## pristine Ru(0001), HfCl4 adsorbed on a full inhibitor layer of isopropanol (bound by iPrOH → C3H7O* + ½ H2; 3.8 per nm²), less one molecule per cell,, supercell area of 1.57 nm²
r2SCAN+rVV10 results
remark: the inhibitors move aside, over an unknown barrier
closest Cl···Ru contact, Cl of the molecule to Ru of the surface: 2.50 Å
closest Hf···Ru contact, Hf of the molecule to Ru of the surface: 2.61 Å
minimum Hf(molecule)–O(inhibitor) distance: 1.97 Å
elevation of the precursor's Hf above the highest non-hydrogen atom of the undisturbed layer: -1.3 Å
adsorbate net charge from Bader analysis: -0.27 e

## a-InGaZnO4 model prepared by cooling at 270 K/ps, O atom (bonded to 1 In and 2 Ga; 3.69 Å from the defect) at an O vacancy holding one H (charge -1; as H on metal; the missing O was bonded to 1 In, 1 Ga and 2 Zn; nearest metals Ga at 1.9 Å, Zn at 2.4 Å, Zn at 2.5 Å, In at 2.9 Å and Ga at 3.4 Å)
HSE06 on r2SCAN geometries results
remark: such values missed their lab check; a learned potential made the glass; it may ionize in a larger cell; metals trap two of the electrons, and in HSE06 such forms are almost never as stable as charge +1
¹⁷O quadrupolar coupling constant C_Q: 5.63 MHz

## orthorhombic ScOs3B4 (#63), r²SCAN geometry, a < c < b setting
r2SCAN+SOC results
ρ₀λ product along a (constant mean free path approximation): 20.0 ×10⁻¹⁶ Ω m²
ρ₀λ product along b (constant mean free path approximation): 369 ×10⁻¹⁶ Ω m²
product of bulk resistivity and electron mean free path for current along c, with constant mean free path: 16.9 ×10⁻¹⁶ Ω m²
ρ_0λ from the directionally averaged conductivity in the constant-mean-free-path approximation: 26.8 ×10⁻¹⁶ Ω m²

## Cl in place of one N atom 2.4 Å below the N-terminated ε-TaN(10-11) surface
rev-vdW-DF2 results
remark: metastable, as the impurity lies over 1 eV lower away from the site
Cl height above the topmost atoms of the clean surface: -2.31 Å
shift of Cl from its lattice site: 0.11 Å
shortest d(Cl–Ta): 2.24 Å
shortest d(Cl–N): 2.71 Å
net charge on chlorine (Bader partitioning): -0.93 e
maximum host-atom displacement: 0.31 Å

## the gas-phase dissociative electron attachment e⁻ + Ge(allyl)Cl3 → Ge(allyl)Cl2 + Cl⁻
B2GP-PLYP-D3(BJ)//ωB97X-D3(BJ) results
remark: not checked against measurements
thermochemical threshold at 0 K: 0.44 eV

## hexagonal BaAg5 (#191), crystal structure from r2SCAN
PBEsol results
average Fermi velocity: 7.20 ×10⁵ m/s

## cyclopentadiene on the Cu(111) surface
r2SCAN+rVV10//rev-vdW-DF2 results
remark: the same calculation in rev-vdW-DF2 missed its lab check
surface binding energy of the adsorbate, E_b (negative if bound): -0.98 eV
formation energy relative to CH4(g) and H2(g): 5.78 eV

## bcc W(100) with a single Si adatom per supercell, slab cell with in-plane area A = 161 Å^2
PBEsol+SOC + Boltzmann transport results
remark: the same calculation in r2SCAN missed its lab check; the bare face reconstructs in this cell
1 - p (0 for a specular surface): 0.616
(ρ − ρ_bulk)·d per surface of a thick film: 12.44 μΩ cm nm
non-specular (diffuse) scattering cross section per defect: 31.0 Å²
rise in ρd above the clean-surface value, normalised to one defect per nm²: 6.27 μΩ cm nm